## gaseous SiH2(OMe)2⁺, doublet, cation of: dimethoxysilane
ωB97X-D3(BJ) results
E_ZPE: 2.709 eV

## Al(EtCp)Cl2 adsorbed on Al/Co-terminated CoAl(110)
rev-vdW-DF2 results
smallest bond length between Al of the adsorbate and Co of the surface: 2.34 Å
nearest-neighbour distance from adsorbate Al to surface Al: 2.62 Å
smallest bond length between C of the adsorbate and Co of the surface: 2.07 Å
smallest bond length between C of the adsorbate and Al of the surface: 2.27 Å
smallest bond length between Cl of the adsorbate and Co of the surface: 2.36 Å
maximum C–C bond distance in the adsorbate: 1.53 Å

## cubic GaSb in F-43m, Si_Ga at the (111) intrinsic stacking fault, q = +1
HSE06 on r²SCAN geometries results
remark: not checked against measurements
dopant segregation energy at the site closest to the fault plane, taken from the side of the polar fault with the lower dopant energy, negative values meaning segregation is favored: -0.002 eV

## ZnInGaO4 in R3m, vacancy on In's site, ordered model, charge -3, no free-carrier scattering, 1e20 defects/cm³, averaged over directions
PBEsol (partly with r²SCAN force constants) + T-matrix and Boltzmann transport results
remark: the same calculation in r2SCAN missed its lab check on dopants that give free carriers; the defect's scattering is probably a little low; the real, disordered material conducts heat much less well; a lower structure may have been missed; this charge state may not be the stable one
lattice thermal conductivity at 300 K with a boundary scattering length of 20 nm: 4.25 W/(m K)
lattice thermal conductivity at 300 K with a boundary scattering length of 100 nm: 6.70 W/(m K)
lattice thermal conductivity at 300 K with a boundary scattering length of 1000 nm: 10.7 W/(m K)

## germanium-doped ZrO2 in the polar Pca2_1 phase, Ge on 6.25% of cation sites, (111) film, +1% epitaxial strain, one Zr30Ge2O64 SQS supercell
r²SCAN+rVV10 results
remark: not checked against measurements
εr^S (static, mean): 27.9
out-of-plane static dielectric constant at fixed strain: 28.7
average high-frequency dielectric constant ε∞: 4.99
clamped static relative permittivity along a (long axis): 20.6
static relative permittivity εr along the b axis at constant strain: 30.6
static dielectric constant along the polar c axis at fixed strain: 32.5

## W(110) (clean surface), reaction SiMe3(NEt2) → C7H18NSi* + H* (by C-H scission; SiMe3(NEt2) = (diethylamino)trimethylsilane), in-plane cell area 1.13 nm², pressure of the gas 10 Pa
transition-state theory on optB88-vdW//r²SCAN+rVV10 results
remark: r2SCAN+rVV10 missed its lab check on sticking probabilities; assumes that the H is carried off
common logarithm of the net per-site reaction rate in s⁻¹ at 150 °C, competition from other reactions ignored: 3.3
common logarithm of the net per-site reaction rate in s⁻¹ at 250 °C, competition from other reactions ignored: 2.1
common logarithm of the net per-site reaction rate in s⁻¹ at 350 °C, competition from other reactions ignored: 1.3
common logarithm of the net per-site reaction rate in s⁻¹ at 450 °C, competition from other reactions ignored: 0.7

## the reaction CHCO* → CHC* + O* on Ru(0001)
harmonic transition-state theory on optB88-vdW//rev-vdW-DF2 results
remark: the same calculation in rev-vdW-DF2 missed its lab check on barriers
log10 of the forward rate constant in s⁻¹ at 200 °C: -0.5
log10 of the forward rate constant in s⁻¹ at 300 °C: 1.8
log10 of the forward rate constant in s⁻¹ at 400 °C: 3.4
log10 of the reverse rate constant in s⁻¹ at 300 °C, per site at unit coverages: -5.3

## gas-phase reaction MoOCl4 + Si(OH)(CH3)(OSiH3)2 → Mo(OSi(CH3)(OSiH3)2)(OH)Cl4, second reactant: a molecular model of a silanol beside a methyl; surface modeled: a low-k organosilicate
ωB97M-V//ωB97X-D3(BJ) results
remark: not checked against measurements
ΔHr(T = 298 K): 30.3 kJ/mol
ΔGr at 1 bar and 100 °C: 105.8 kJ/mol
ΔGr at 1 bar and 200 °C: 126.3 kJ/mol
ΔGr at 1 bar and 300 °C: 146.6 kJ/mol
ΔGr at 1 bar and 400 °C: 166.8 kJ/mol

## a-InGaO (In:Ga = 1:2), In atom (with a share of the trapped electrons; neighbours O at 2.11, 2.14 and 2.20 Å; nearest metal Ga at 2.69 Å; 3.51 Å from the defect) at interstitial H (charge -1; as a hydroxyl; nearest metals Ga at 2.5 Å, In at 2.6 Å, Ga at 2.6 Å, In at 2.8 Å and Ga at 2.9 Å)
HSE06 on r²SCAN geometries results
remark: such values missed their lab check, which had only other elements; a learned potential made the glass; metals trap two of the electrons, and in HSE06 such forms are almost never as stable as charge +1; includes a lasting rearrangement of the glass
¹¹⁵In NQCC (C_Q): -353 MHz
electric field gradient asymmetry parameter: 0.40

## surface decomposition of CH3OH* to CH2OH* + H* on the Si termination of Mo5Si3(110)
harmonic transition-state theory on RPBE//rev-vdW-DF2 results
log10 of the forward rate constant in s⁻¹ at 200 °C: 2.4
log10 of the forward rate constant in s⁻¹ at 300 °C: 4.2
log10 of the forward rate constant in s⁻¹ at 400 °C: 5.4
log10 of the reverse rate constant in s⁻¹ at 300 °C, per site at unit coverages: 3.3
common logarithm of the reaction probability per molecule striking the surface from the gas at 300 °C: -13.6

## w-ZnO, stress-free, uniform polarization reversal through the layered hexagonal structure
HSE06 on r²SCAN+rVV10 geometries results
calculated energy band gap (at the transition state): 2.76 eV

## pristine mixed-dimer-terminated InP(001)-2×4, neutral S atom on P's site, 2.77 nm² simulation cell
r²SCAN+rVV10 results
remark: includes a rearrangement of the surface
mean length of the S atom's bonds to the host (in the fifth atomic layer): 2.62 Å

## bare Co(0001) slab, surface Co atom (bonded to 9 Co, and to Cl of the adsorbate; 0.1 Å above the adsorbate-free surface's top heavy atom; one of 2 alike) beside intact adsorbed MoO2Cl2, at a coverage of 1.19/nm²
r²SCAN ΔSCF on r²SCAN+rVV10 geometries results
remark: its lab check passed, but had no case like this; partly dissociated, with a bond stretched by over 18%; at best metastable, as a reacted form is lower; about the mean of a spin-split line
Co 2p3/2 core-level shift with respect to the substrate line: -0.17 eV
Co 2p3/2 XPS shift due to initial-state effects, measured from the substrate's own peak: -0.21 eV
Co 2p3/2 XPS shift due to final-state effects, measured from the substrate's own peak: 0.04 eV

## Magnéli phase Ti6O11 in P-1
RPBE//rev-vdW-DF2 results
remark: not checked against measurements; has imaginary modes; open d shells are described poorly without a U; a lower electronic state may exist
E_f: -2.80 eV atom⁻¹
expt.: formation enthalpy -5248.1 kJ/mol (298 K)

## CN adsorbed on the Mo(321) surface
RPBE//rev-vdW-DF2 results
remark: the same calculation in rev-vdW-DF2 missed its lab check
formation energy referenced to gas-phase CH4, NH3 and H2: 1.09 eV

## Si2CN4 in Aea2, interstitial Mg, with the pure elements as reservoirs
r²SCAN with HSE06 band edges results
remark: a lower state may be missing; not checked against measurements
formation energy ΔEf with the Fermi level at the center of the bandgap: 0.79 eV
stable charge state q at midgap EF: 2 e